Simulation summary

At the GGA-PBE level, CsMgF3 in Pm-3m (+1.6% biaxial strain in the (001) plane) shows a volume of 16 Å³ per atom.
Experiment gives Mg (P63/mmc) a highest zone-centre phonon of 7.23 THz (hcp, 290 K, Γ3+ mode, from force-constant fit to measured phonon data). According to MEAM (force field), hexagonal close-packed Mg (remark: without LO-TO splitting) has a top optical phonon of 248 cm⁻¹.
At the r²SCAN level, MoC2 in P6222 shows a volume of 9 Å³ per atom.
At the r²SCAN+D3(BJ) level, AlF3 in Pm-3m (-2% biaxial strain in the (001) plane) shows a mean electron mass of 0.57 electron masses.
According to r²SCAN, NiSi2 in Fm-3m (remark: without LO-TO splitting) has a top optical phonon of 333 cm⁻¹.
At the GGA-PBEsol level, L21 YbAu2In (+1.5% biaxial strain in the (111) plane, other dimensions held) (remark: 4f levels left out) shows a calculated band gap of 0.0 eV.
At the AM05 level, CeCu2Ge2 in I4/mmm (remark: doubtful) shows a density of states within about 0.2 eV of the Fermi level of 1.177 states/eV per atom and a spin polarisation near the Fermi level of 62.17 %.
According to r²SCANh, ordered RbCl0.8I0.2 in P4/mmm (at 1 GPa) has a calculated smallest direct gap of 5.236 eV.
According to GGA-PBEsol, TiNb4C2N3 in R-3m (at 7.5 GPa) has a volume of 10 Å³ per atom.
According to PET-OMAD-S (machine-learned potential), ordered Ga0.75Al0.25P in P-4m2 has a lowest optical phonon at the zone centre (negative if imaginary) of 81.67 cm⁻¹.
At the PET-OMat-S (machine-learned potential) level, AgTaW2 in Cmm2 (remark: without LO-TO splitting) shows a top optical phonon of 189 cm⁻¹.
At the PET-MAD-S 1.6 (machine-learned potential) level, ordered In0.25Ga0.25Al0.5N in P3m1 (+1% uniaxial strain along [0001]) shows a volume of 12 Å³ per atom.